LaRh2In2 in P4/nmm, #129 by r2SCAN meta-GGA => DOS(E_F) 0.50 per eV per atom
Hf6NiTe2 in P-62m by r2SCAN meta-GGA => DOS(E_F) 0.44 per eV per atom
MoMn2GaN in P4/mmm, #123 by r2SCAN meta-GGA => DOS(E_F) 0.31 per eV per atom
Ti5P3 in P63/mcm, #193 by r2SCAN meta-GGA => DOS(E_F) 0.87 per eV per atom
Cu5Zn2Ge in I4/mmm, #139 by r2SCAN meta-GGA => DOS(E_F) 0.24 per eV per atom
Zr10Ge6C in P-31m, #162 by r2SCAN meta-GGA => DOS(E_F) 0.41 per eV per atom
VRuP in P-62m, #189 by r2SCAN meta-GGA => DOS(E_F) 0.58 per eV per atom
Ca2MgZn4Si3 in P-4m2, #115 by r2SCAN meta-GGA => DOS(E_F) 0.19 per eV per atom